Computed values

Formula & System & Method & Remark & Mean energy of the majority-spin W d level in the conduction band (above the valence band edge) [eV] & Bottom of the majority-spin W d level in the conduction band (above the valence band edge) [eV] & Top of the majority-spin W d level in the conduction band (above the valence band edge) [eV] & Filling of the majority-spin W d level in the conduction band [%] & Share on W of the majority-spin W d level in the conduction band [%] \\
\hline
Zn2SnO4 (P4122) with W on 25% of the Sn sites (3.1×10²¹ cm⁻³) & periodic array of neutral dopants, at the undoped r2SCAN lattice, no spin-orbit coupling & TASK on r²SCAN geometries & not checked against measurements & 3.80 & 3.55 & 4.04 & 0.0 & 75 \\